- gaseous RuH2F⁺, rearranged, cation of: fluorodihydridoruthenium: ωB97M-V//ωB97X-D3(BJ) ground-state multiplicity 5